Computed values

1. YPdIn5 [P4/mmm]: DFT (r2SCAN) ε2^inter(3 eV) 14, ε2^inter(5 eV) 5.5
2. Co2 Er1 Si2 [I4/mmm]: DFT (r2SCAN) ε2^inter(0.5 eV) 46, ε2^inter(0.75 eV) 47, ε2^inter(1 eV) 29, ε2^inter(1.25 eV) 23, ε2^inter(1.5 eV) 18, ε2^inter(2 eV) 14
3. Al2 Ge2 Sr1 [Pnma]: DFT (r2SCAN) ε2^inter(0.5 eV) 1.5, ε2^inter(0.75 eV) 1.3, ε2^inter(1 eV) 1.8, ε2^inter(1.25 eV) 3.0, ε2^inter(1.5 eV) 5.2, ε2^inter(2 eV) 19
4. Tb2 Tl1 [Pmmn]: DFT (r2SCAN) ε2^inter(0.5 eV) 41, ε2^inter(0.75 eV) 35, ε2^inter(1 eV) 29, ε2^inter(1.25 eV) 27, ε2^inter(1.5 eV) 26, ε2^inter(2 eV) 17